Calculations on rock-salt RbF in Fm3̄m, #225 (+2% uniaxial strain along [001], other dimensions held) with PET-OMAD-S+D3(BJ) (machine-learned potential) yield an energy relative to the unstrained cell of 1.739 meV/atom and a uniaxial stress, positive in tension of 1.252 GPa. With r2SCAN meta-GGA, we obtain for trigonal Co₃Ru₄Cu₅ in P3m1, #156 a volume of 12.3 Å³ per atom. Calculations on NbWMn2 in Pm-3m with r2SCAN meta-GGA yield a formation energy of 0.15 eV per atom. Calculations on tetragonal UNCl in P4/nmm, #129 (+1% uniaxial strain along [001]) with HISS yield a net magnetic moment of 0.67 μB per atom. Calculations on orthorhombic FeNi₇B₄ in Cmm2, #35 with AM05 (remark: doubtful: it includes the strain energy of another functional's geometry) yield a formation energy of -0.36 eV per atom. Calculations on hexagonal AgAuIn₄ in P6̄m2, #187 with BEEF-vdW yield a computed band gap of 0.00 eV. With DFT (PBEsol), we obtain for tetragonal In₅Al₂Sb₇ in I4̄m2, #119 a volume of 33.0 Å³ per atom. Calculations on orthorhombic MgTeMoO₆ in P2₁2₁2, #18 with HSE06 hybrid DFT yield a computed smallest direct gap of 4.266 eV. With SevenNet-l3i5 (machine-learned potential), we obtain for tetragonal Mg₂SeS in P4̄m2, #115 (-3% uniaxial strain along [100]) a volume of 24.7 Å³ per atom. With r2SCAN meta-GGA, we obtain for tetragonal LaMnGe in P4/nmm, #129 (-1% uniaxial strain along [001]) (remark: doubtful: it relaxed to a cell whose proportions differ from the given one's by over 8%) a net magnetic moment of 1.28 μB per atom. Calculations on MnFe3Al2 in Cmmm (at 6 GPa) with DFT (PBEsol) yield a lattice constant a of 3.971 Å, a lattice constant b of 11.86 Å, a lattice constant c of 2.772 Å, a density of 7.034 g/cm³, a mean distance to the nearest neighbour of 2.387 Å and a shortest distance from Mn to its first shell of neighbours of 2.359 Å. With r2SCAN meta-GGA, we obtain for orthorhombic Ga₄GeO₄ in Cmc2₁, #36 a mean electron effective mass of 0.21 electron masses. With SevenNet-l3i5 (machine-learned potential), we obtain for Sc7Ni2Te2 in Imm2 (-3% uniaxial strain along [100]) an energy relative to the unstrained cell of 2.631 meV/atom and a uniaxial stress, positive in tension of -1.319 GPa. Calculations on hexagonal BaGe₃O₄ in P6̄2c, #190 (+2.4% biaxial strain in the (10-10) plane, other dimensions held) with PET-OMat-S (machine-learned potential) yield an energy relative to the unstrained cell of 6.918 meV/atom and a mean in-plane stress, positive in tension of 2.322 GPa. With MACE-MPA-0 (machine-learned potential), we obtain for LiCuIn2Se4 in I-42m a lowest optical phonon at the zone centre (negative if imaginary) of 53.00 cm⁻¹. With vdW-DF-C09, we obtain for tetragonal WRh₄ in I4/m, #87 a density of states within about 0.2 eV of the Fermi level of 1.198 states/eV per atom. With DFT (PBEsol), we obtain for tetragonal MoRu₈ in I4/mmm, #139 a formation energy of 0.10 eV per atom. Calculations on rhombohedral W₃Ti₂Si₂C₇ in R3m, #160 with r2SCAN meta-GGA yield a volume of 12.2 Å³ per atom. With vdW-DF3-opt2, we obtain for MgAu5Ag2 in I4/mmm a volume of 17.3 Å³ per atom. With SevenNet-0 (machine-learned potential), we obtain for cubic Cr₆WSi in Pm3̄, #200 a formation energy of -0.23 eV per atom. Calculations on tetragonal V₂MoIr₉ in P4/mmm, #123 with SevenNet-0 (machine-learned potential) yield a shear modulus (Hill average) of 91.90 GPa, a Young's modulus (Hill average) of 250.7 GPa, an elastic constant C11 of 382.3 GPa, an elastic constant C12 of 270.0 GPa, an elastic constant C13 of 269.9 GPa and an elastic constant C33 of 382.0 GPa. With HSE06 hybrid DFT, we obtain for monoclinic SnCdSSe in P2/m, #10 a computed smallest direct gap of 0.680 eV. With PET-OMat-S (machine-learned potential), we obtain for Cd3HgTe4 in Amm2 a volume of 36.5 Å³ per atom. With HSE06 hybrid DFT, we obtain for tetragonal Hg₂MgSTe₂ in I4̄m2, #119 (-0.5% biaxial strain in the (110) plane) a computed smallest direct gap of 0.977 eV, an energy relative to the unstrained cell of 0.220 meV/atom and a mean in-plane stress, positive in tension of -0.213 GPa. With r2SCAN meta-GGA, we obtain for Pd8SeS in P-4 (+0.8% uniaxial strain along [100]) a lattice constant c of 5.638 Å, a density of 10.36 g/cm³, a mean distance to the nearest neighbour of 2.411 Å, a shortest distance from Se to its first shell of neighbours of 2.458 Å, a longest distance from Se to its first shell of neighbours of 2.540 Å and a mean transverse strain of -0.291 %. With vdW-DF-cx, we obtain for tetragonal PtInGa in P4/nmm, #129 a density of states within about 0.2 eV of the Fermi level of 0.407 states/eV per atom. With DFT-LDA, we obtain for rhombohedral Ta₂WCo₉ in R3m, #160 a density of states within about 0.4 eV of the Fermi level of 0.964 states/eV per atom. Calculations on orthorhombic Cd₂SnGeBi₄ in Ama2, #40 with MACE-MPA-0 (machine-learned potential) yield a volume of 37.7 Å³ per atom. Calculations on HfN in P-62m with AM05 yield a density of states within about 0.2 eV of the Fermi level of 0.615 states/eV per atom. Calculations on tetragonal Ti₂CrIr₂CuGa₂ in P4̄m2, #115 with SevenNet-l3i5 (machine-learned potential) (remark: without LO-TO splitting) yield a highest zone-center phonon frequency of 258 cm⁻¹. With vdW-DF, we obtain for CrB-type ScSi a density of states within about 0.2 eV of the Fermi level of 0.547 states/eV per atom and a mean Fermi velocity of 4.077 10⁵ m/s. With HSE06 hybrid DFT, we obtain for orthorhombic In₂Ga₂AlSb₅ in C222₁, #20 (+0.5% biaxial strain in the (001) plane) a computed smallest direct gap of 0.670 eV.